[DFT-r2SCAN] lead at the Σ9 (114)[11̄0] symmetric tilt grain boundary in bcc molybdenum, substitutional at the most compressed Mo site, one solute per 0.84 nm² (remark: this method missed its lab check): E_seg vs. substitutional solute in bulk Mo (E_seg < 0: segregation favored) = -0.54 eV
[DFT-PBEsol] Pt segregant at the O-terminated Mo(110)/SiO₂(0001) coincidence interface (SiO₂ as α-quartz), areal solute density 1/1.19 nm⁻², commensurate 17:6 surface cells, θ = 4.7°, ε(SiO₂) = -0.9%, -4.3% (remark: not checked against measurements; an idealized interface, with no sites tried inside the SiO2; the partner has distorted): segregation energy at the preferred site with respect to the substitutional position in bulk Mo (negative = exothermic) = -1.36 eV